| crystal | symmetry | system | functional | formation energy [eV atom⁻¹] |
|---|---|---|---|---|
| NbxHf1−xB2 (x = 0.25) | P6/mmm | substitutionally disordered alloy | r²SCAN | -0.99 |
| monoclinic Nb1 O8 V3 | Cm | - | r²SCAN+U | -2.62 |